InGaAlN3 (space group No. 156); mBJ (remark: doubtful); directionally averaged hole effective mass (harmonic mean) 0.633 m₀
half-Heusler HfPtGe (space group No. 216); mTASK; directionally averaged hole effective mass (harmonic mean) 0.269 m₀
K2TlPO4 (space group No. 121); AM05 (remark: doubtful); directionally averaged hole effective mass (harmonic mean) 4.657 m₀
Rb4PdPtSe4 (space group C2/m); r2SCAN (remark: doubtful); directionally averaged hole effective mass (harmonic mean) 1.569 m₀
KNaMg2As2 (space group P4mm); HSE06 (remark: doubtful); directionally averaged hole effective mass (harmonic mean) 0.378 m₀
Ba2LaAsO6 (space group No. 225); MS2 (remark: doubtful); directionally averaged hole effective mass (harmonic mean) 1.733 m₀
PbAsO2I (space group No. 63); vdW-DF3-opt1; directionally averaged hole effective mass (harmonic mean) 0.731 m₀
SrMn2F6 (space group No. 162); BEEF-vdW (remark: doubtful); directionally averaged hole effective mass (harmonic mean) 5.976 m₀
Na3BiS4 (space group I-42m); HSE06 (remark: doubtful); directionally averaged hole effective mass (harmonic mean) 2.166 m₀
InAl5P6 (space group No. 146); r2SCAN; directionally averaged hole effective mass (harmonic mean) 0.428 m₀
LaScInN3 (space group Imm2); r2SCAN+rVV10; directionally averaged hole effective mass (harmonic mean) 0.650 m₀
SrCaCdI6 (space group No. 149); r2SCAN+D3(BJ); directionally averaged hole effective mass (harmonic mean) 0.784 m₀; highest phonon frequency at q = 0 for the cell used in the calculation 179.7 cm-1; mixing enthalpy with respect to P-31m Ca2CdI6 and P-31m Sr2CdI6 1.611 meV per atom
KYSSe (space group R3m); r2SCAN; directionally averaged hole effective mass (harmonic mean) 0.556 m₀
Al2S2BrI (space group No. 25); LDA; directionally averaged hole effective mass (harmonic mean) 0.456 m₀
Ca2In4S5O3 (space group No. 8); r2SCAN; directionally averaged hole effective mass (harmonic mean) 0.740 m₀; highest phonon frequency at q = 0 for the cell used in the calculation 477.8 cm-1
RbAlS2 (space group C2/c); PBEsol+D3(BJ)+SOC; directionally averaged hole effective mass (harmonic mean) 1.655 m₀
K2AgI2Br (space group Immm); PBEsol; directionally averaged hole effective mass (harmonic mean) 0.868 m₀
NaLiPbGeS4 (space group No. 82); r2SCAN; directionally averaged hole effective mass (harmonic mean) 0.816 m₀; highest phonon frequency at q = 0 for the cell used in the calculation 398.3 cm-1
ScInAl2N4 (space group No. 12); AM05 (remark: doubtful); directionally averaged hole effective mass (harmonic mean) 0.532 m₀
Ba3SrZn2P2Sb2 (space group No. 6); r2SCAN; directionally averaged hole effective mass (harmonic mean) 0.225 m₀
ScNbO4 (space group I41/amd); r2SCAN; directionally averaged hole effective mass (harmonic mean) 1.388 m₀
RbLaO2 (space group No. 194); r2SCAN+D4; directionally averaged hole effective mass (harmonic mean) 1.609 m₀
PbCdSnS3 (space group P3m1); MS2; directionally averaged hole effective mass (harmonic mean) 0.488 m₀
Tl5Br3I2 (space group C2/m); LDA; directionally averaged hole effective mass (harmonic mean) 0.356 m₀